DFT results

We ran HSE06-D3(BJ)//r2SCAN+rVV10 on the reaction SiH3CH3(g) → SiH2CH3* + H* (dissociative adsorption) at the two atoms of one dimer (bare Ge and bare Ge) on clean strained Ge(001)-(2×1), ε_∥ = −1.5% (2.48 nm² surface cell) (remark: not checked against measurements) and found that its adsorption energy before reaction (negative if bound) is -0.63 eV and its reaction energy (from the separated reactants to the product) is -1.68 eV.